DFT results

* Cs3Au2I7 (space group I4/mmm): r2SCAN+rVV10 plasma frequency 2.65 eV, rms band velocity at the Fermi level 8.91 ×10⁵ m/s, ρ_0λ product 62.9 ×10⁻¹⁶ Ω m², lowest plasma frequency ω_p 0.25 eV, ħω_p (max) 3.24 eV, ρλ along the most favorable axis 42.1 ×10⁻¹⁶ Ω m²